Simulation summary

Compound & Space group & System & Method & Remark & Result \\
\hline
tetragonal Ru3Ti5(110) surface & P4/mmm & thickness t = 4.3 Å & DFT (LDA) & - & density of states within about 0.2 eV of the Fermi level 1.316 states/eV per atom \\
tetragonal InRh2Ta2 & I4/mmm & - & r2SCAN+SOC & - & density of states within about 0.2 eV of the Fermi level 0.688 states/eV per atom \\
trigonal ClZr & P-3m1 & two-dimensional structure, 2 monolayers & HSE03 & - & density of states within about 0.2 eV of the Fermi level 0.510 states/eV per atom \\
tetragonal NbRu3Ta2(110) surface & P4/mmm & thickness t = 6.4 Å & DFT (r2SCAN) & doubtful & density of states within about 0.2 eV of the Fermi level 0.680 states/eV per atom \\
rhombohedral TaTe2 & R3m & two-dimensional structure, 3 monolayers & DFT (LDA) & - & density of states within about 0.2 eV of the Fermi level 0.944 states/eV per atom \\
orthorhombic B2Cr2Ni & Immm & - & hybrid DFT (HSE06) & - & density of states within about 0.2 eV of the Fermi level 0.311 states/eV per atom \\
monoclinic NiRu4Si5(100) surface & C2/m & thickness t = 17.6 Å & HISS & - & density of states within about 0.2 eV of the Fermi level 0.305 states/eV per atom \\
Ag3Sn & Imm2 & - & HLE17 & - & density of states within about 0.2 eV of the Fermi level 0.317 states/eV per atom; mean Fermi velocity 9.600 10⁵ m/s \\
Ni6Zn2Ge & - & (10-10) film, about 12 Å thick (on the ordered crystal's own axes), with Pd for the outermost Ni & AM05 & - & density of states within about 0.2 eV of the Fermi level 0.722 states/eV per atom \\
RhAgTe4 & P2/m & (100) surface, 10.2 Å film & DFT-PBEsol & - & density of states within about 0.2 eV of the Fermi level 0.446 states/eV per atom \\
V2Ru & P-3m1 & (10-10) surface, 10.7 Å film & DFT-PBEsol & - & density of states within about 0.2 eV of the Fermi level 1.017 states/eV per atom \\
Sr3Ga4 & Immm & - & WC & - & density of states within about 0.2 eV of the Fermi level 0.641 states/eV per atom \\
monoclinic Hf2PdSi2(100) surface & C2/m & thickness t = 17.9 Å & DFT (r2SCAN) & - & density of states within about 0.2 eV of the Fermi level 0.415 states/eV per atom \\
orthorhombic Au3La3Pd2(110) surface & Cmcm & thickness t = 7.7 Å & DFT (LDA) & - & density of states within about 0.2 eV of the Fermi level 0.682 states/eV per atom \\
YRu2GeSi & I4mm & (100) surface, 4.2 Å film & DFT-PBEsol & - & density of states within about 0.2 eV of the Fermi level 0.972 states/eV per atom \\
orthorhombic Mo3NbV(110) surface & Cmcm & thickness t = 8.5 Å & SG4 & - & density of states within about 0.2 eV of the Fermi level 0.802 states/eV per atom \\
rhombohedral Co3Fe4 & R-3m & - & BEEF-vdW & - & density of states within about 0.2 eV of the Fermi level 0.632 states/eV per atom; spin polarisation near the Fermi level -56.94 %; largest spin moment on one atom 2.740 μB \\
monoclinic Ta2Te3 & C2/m & two-dimensional structure, 2 monolayers & HSE06+D3(BJ) & - & density of states within about 0.2 eV of the Fermi level 0.264 states/eV per atom \\
HfO8Ti2W & - & slab model of the (100) surface, thickness ≈ 10 Å, indexed as {100} in the underlying tetragonal cell, Se substituted for the outermost O & hybrid DFT (HSE06) & - & density of states within about 0.2 eV of the Fermi level 0.051 states/eV per atom; spin polarisation near the Fermi level 46.10 %; largest spin moment on one atom 0.748 μB \\
rhombohedral AgAuLaPd(11-20) surface & R3m & thickness t = 9.2 Å & hybrid DFT (HSE06) & - & density of states within about 0.2 eV of the Fermi level 0.426 states/eV per atom \\
tetragonal CaLa2Mg & P4mm & - & DFT (r2SCAN) & - & density of states within about 0.2 eV of the Fermi level 1.171 states/eV per atom; mean Fermi velocity 2.981 10⁵ m/s \\
YbAl2Ge2 & P-3m1 & (0001) surface, 13.5 Å film & r2SCAN+SOC & doubtful & density of states within about 0.2 eV of the Fermi level 2.820 states/eV per atom \\
tetragonal In4PtSc5 & P4/mmm & - & hybrid DFT (HSE06) & - & density of states within about 0.2 eV of the Fermi level 0.513 states/eV per atom \\
orthorhombic Ru6V5Zn(010) surface & Cmmm & thickness t = 18.9 Å & r2SCAN+SOC & - & density of states within about 0.2 eV of the Fermi level 0.871 states/eV per atom \\